Calculated properties

Within LAK on r²SCAN geometries, an O atom (bonded to 2 In and 2 Zn at 2.04 to 2.14 Å) in a-InGaZnO (In:Ga:Zn = 5:1:3) (quenched sample no. 6, free of defects) (remark: such values missed their lab check; a learned potential made the glass) is found to have a ¹⁷O C_Q of 4.22 MHz.